Computed values

When the reaction O-[C6H15Si]* + MoO2Cl2 → O-MoOCl2(O[C6H15Si])* at a full inhibitor layer of butyl(dimethylamino)dimethylsilane (bound by SiMe2(nBu)(NMe2) + H* → SiC6H15* + C2H7N; 2.7 per nm²) on amorphous Al2O3 with 7.2 OH per nm² (1.11 nm² cell, gas at 10 Pa) is calculated with transition-state theory on r²SCAN+rVV10 (remark: not checked against measurements; a higher saddle may lie on the way; an unconfirmed saddle; one patch of a glass that a learned potential made; the product can fall back, so it assumes a further step that takes 1 s; the slab has a lower form; with estimated vibrations), the log10(r_net / s⁻¹) per site at 250 °C, competing reactions neglected is -9.1, the log10(r_net / s⁻¹) per site at 400 °C, competing reactions neglected is -9.3 and the log10(r_net / s⁻¹) per site at 550 °C, competing reactions neglected is -10.2.

We ran HSE on polar orthorhombic (Pca21) Hf0.25Zr0.75O2 with Ca on 3.12% of the cation sites and compensating vacancies on 1.56% of the O sites (stress-free, one quasi-random Zr24Hf7CaO63 cell, single domain, axis 1 the long one and 3 along the polarization as counted from fluorite) (remark: not checked against measurements) and found that its piezoelectric coefficient e33 is -1.19 C/m², its piezoelectric coefficient e31 is -1.65 C/m², its piezoelectric coefficient e32 is -1.63 C/m², its piezoelectric coefficient e15 is -0.27 C/m² and its piezoelectric coefficient e24 is 0.57 C/m².

When Si on Zr's site in HfZrO4 (space group Cmmm) is calculated with r²SCAN (remark: this charge state isn't settled), the d_NN(Si–O) at q = -1 is 1.83 Å and the Δr(Si) from the lattice site, q = -1 is 0.04 Å.

We ran LDA on r²SCAN+rVV10 geometries on Hf-for-Al substitution at the (10-10) 180° domain wall of wurtzite-structure AlN (the zigzag inversion boundary IDB*, charge +1, one defect per 93 Å² of wall, wall moving held flat) (remark: not checked against measurements) and found that its domain-wall propagation barrier in the absence of the defect, at equal wall area is 2.976 eV.

When an ordered monolayer of the alcohol C4H10O (R-OH → RO* + H*, R = butyl, H* on a surface anion) on clean TiO2 anatase (101) (3.45 molecules per nm², 2 per cell) is calculated with rev-vdW-DF2 (remark: this kind of calculation missed its lab check; such tilts were far too large; protons moved, so the layer isn't quite the equation's product), the avg. tail tilt vs. surface normal is 64 deg.

When an O atom (bonded to 1 In, 2 Ga and 1 Zn; 3.56 Å from the defect) at an O vacancy holding two H (charge +2; as one H on metal and a hydroxyl; the missing O was bonded to 1 In, 1 Ga and 2 Zn; nearest metals Ga at 1.8 Å, In at 2.1 Å, Zn at 2.4 Å, Zn at 2.5 Å and In at 3.5 Å) in non-crystalline InGaZnO4 formed by cooling at 270 kelvin per picosecond is calculated with LAK on r²SCAN geometries (remark: such values missed their lab check; a learned potential made the glass), the ¹⁷O quadrupolar coupling constant C_Q is 4.43 MHz.

We ran r²SCAN + T-matrix and Boltzmann transport on Bi on Ge's site in diamond-cubic Ge (space group Fd-3m) (charge +1, no free-carrier scattering, 1e20 defects/cm³) (remark: this method missed its lab check on dopants that give free carriers) and found that its lattice contribution to the thermal conductivity at 200 K is 50.4 W m⁻¹ K⁻¹, its lattice contribution to the thermal conductivity at 400 K is 28.6 W m⁻¹ K⁻¹ and its lattice contribution to the thermal conductivity at 600 K is 20.1 W m⁻¹ K⁻¹.

We ran rev-vdW-DF2//r²SCAN+rVV10 on the reaction Mo(PhEt)2 → Mo(PhEt)* + PhEt* (Mo(PhEt)2 = bis(ethylbenzene)molybdenum) at a full inhibitor layer of acetylacetone (enol) (bound by Hacac → C5H7O2* + ½ H2; 3.4 per nm²), less one molecule per cell, on pristine TiN(100) (1.78 nm² cell) (remark: not checked against measurements; from a constrained structure, not a true saddle; its electronic state is in doubt) and found that its E_a from the adsorbed state is 5.73 eV.

When one Y atom on defect-free freestanding single-layer 1T-HfSe2 (where it lands) is calculated with r²SCAN+rVV10, the Bader charge of Y is 1.76 e, the distance of closest approach between Y and Se atoms is 2.60 Å and the distance of closest approach between Y and Hf atoms is 3.70 Å.

When an N dangling bond (backed by three Ga) near the interface of Al2SiO5 on GaN(0001) (1.1 Å into the GaN from interface 2, the N face, (000-1), of GaN against Al2SiO5, total charge 0, reaction: among the atoms of N• + H2, a step that breaks N-H and forms N-H) is calculated with RPBE (remark: one path at one site in one model; a more direct path may be much lower; not checked against measurements), the transition-state energy relative to the isolated neutral dangling bond and gas-phase H2 is 1.29 eV.

When the gas-phase ligand exchange Ir(EtCp)(chd) + AlH3 → IrH(chd) + AlH2(EtCp) (chd: 1,3-cyclohexadiene) is calculated with r²SCAN-D4//ωB97X-D3(BJ) (remark: not checked against measurements), the enthalpy change of the reaction at 298 K is 140.9 kJ mol⁻¹.

We ran r²SCAN on the tantalum–vacancy pair moving on the ruthenium sublattice in hcp Ru (path: the lowest for long-range travel) and found that its E_mig is 2.42 eV.

When a free-standing HfO2 slab (parent phase: cubic Fm-3m, orientation: (111), cation layers: 5) (bare, held to its symmetry) is calculated with one-shot HSE06 on r²SCAN+rVV10 orbitals and geometries (remark: not checked against measurements; keeps its phase only while its symmetry is held; the k-mesh can miss a band edge), the electron affinity measured from the bulk E_C to the mean of the two surface vacuum levels is 2.44 eV.

We ran GGA-PBEsol on Si lattice sites left vacant at random in VSi2 (space group P6_222) (12.2 per 100 lattice sites, or 18% of the Si sites) (remark: the lattice partly rebuilt itself on relaxing; a cell changed shape, which a film might not allow) and found that its minimum interatomic distance r_min for V-V pairs is 2.36 Å, its shortest V–Si distance is 2.28 Å and its minimum interatomic distance r_min for Si-Si pairs is 2.29 Å.

We ran r²SCAN + transition-state theory with r²SCAN vibrations on Y vacancy in YSi (space group Cmcm) (remark: this method missed its lab check on diffusion in compounds) and found that its log10 of the defect diffusion coefficient along the a axis in cm²/s at 300 °C is -20.4.

When the etch step (*Ge)(*GeCl)(*Si)SiCl → the surface without it + SiCl2(g) (SiCl2 leaving, with its neighbour's Cl) on Si0.5Ge0.5(100)-(2×1) surface, each dimer atom capped by one Cl (1.22 nm² cell) is calculated with HSE06-D3(BJ)//r²SCAN+rVV10 (remark: not checked against measurements; one random arrangement of the alloy), the ΔE_rxn (separated products, best site found) is 4.65 eV.

We ran HSE on a titanium-on-silicon substitution complexed with the silicon vacancy in 4H-SiC (4H polytype, charge -2, spin 1, on the hexagonal site of Si and the quasi-cubic site of Si, about Cs symmetry, nucleus: Si with 4 C at 1.84 to 1.91 Å, 3.65 Å from the atom with the most spin) and found that its integrated spin magnetization in the atom's Voronoi volume is 0.001 electrons, its s contribution to the site's PAW-sphere spin magnetisation is -0.003 electrons, its p-projected spin magnetization within the atom's PAW sphere is -0.006 electrons and its d-orbital spin population in the atom's PAW sphere is 0.007 electrons.

When the reaction H2O* + I* → HI* + OH* on Si-terminated Mo3Si(110) is calculated with RPBE//rev-vdW-DF2 (remark: not checked against measurements), the surface reaction energy ΔE, each adsorbate in its own cell is 0.64 eV.

We ran r²SCAN on a cadmium-on-aluminum substitution in wurtzite AlN (in its lowest form at each charge) (remark: not checked against measurements) and found that its donor level (+/0) above E_v is 0.05 eV, its pressure coefficient of ε(+1/0) − E_V is -2 meV/GPa and its linear pressure coefficient of E_CBM − ε(+1/0) is 44 meV/GPa.

When the reaction Mo(CO)6 → Mo(CO)5* + CO at a full inhibitor layer of butyl(dimethylamino)dimethylsilane (bound by SiMe2(nBu)(NMe2) + H* → SiC6H15* + C2H7N; 2.1 per nm²) on a-SiO2 with an OH site density of 4.1 sites/nm² (1.45 nm² cell, gas at 10 Pa) is calculated with transition-state theory on r²SCAN+rVV10 (remark: not checked against measurements; one patch of a glass that a learned potential made; the slab has a lower form; with estimated vibrations), the log10(r_net / s⁻¹) per site at 150 °C, competing reactions neglected is -15.7, the log10(r_net / s⁻¹) per site at 250 °C, competing reactions neglected is -12.8 and the log10(r_net / s⁻¹) per site at 350 °C, competing reactions neglected is -10.8.

When surface-bound CN on (10-11)-oriented hexagonal MoSi2 with silicon termination is calculated with r²SCAN+rVV10//rev-vdW-DF2 (remark: the same calculation in rev-vdW-DF2 missed its lab check; the surface itself rearranges), the E_f [CH4(g)/NH3(g)/H2(g) reference] is 2.13 eV.

When the gas-phase electron-impact dissociative ionization TaO(OH)2 + e⁻ → OH⁺ + TaO(OH) + 2e⁻ is calculated with PBE0-D3(BJ)//ωB97X-D3(BJ) (remark: not checked against measurements), the 0 K thermochemical limit for the reaction is 18.44 eV.

We ran harmonic transition-state theory on optB88-vdW//rev-vdW-DF2 on the dissociation of adsorbed CH3CH(CH2)CH3 into adsorbed CH3CH(CH)CH3 and H on the Al/Co-terminated CoAl(110) surface (remark: the same calculation in rev-vdW-DF2 missed its lab check on barriers) and found that its base-10 logarithm of the forward reaction rate constant in s⁻¹ at 200 °C is 10.6, its base-10 logarithm of the forward reaction rate constant in s⁻¹ at 300 °C is 11.0, its base-10 logarithm of the forward reaction rate constant in s⁻¹ at 400 °C is 11.4 and its log10 of the reverse reaction rate per site in s⁻¹ at unit coverages and 300 °C is 6.4.

When the gas-phase reaction Co(CO)2(NO)(N2) → Co(CO)2(NO) + N2 is calculated with ωB97M-V//PBE0-D3(BJ) (remark: this method missed its lab check; the functionals disagree widely; spin-contaminated), the bond dissociation enthalpy, ΔH_298 is 42.8 kJ mol⁻¹, the reaction Gibbs free energy at 298 K and 1 bar is 0.0 kJ mol⁻¹, the reaction Gibbs free energy at 500 K and 1 bar is -30 kJ mol⁻¹ and the reaction Gibbs free energy at 700 K and 1 bar is -59 kJ mol⁻¹.